LiMgAlP2 [I-4] | DD-r²SCANH | theoretical band gap Eg 2.57 eV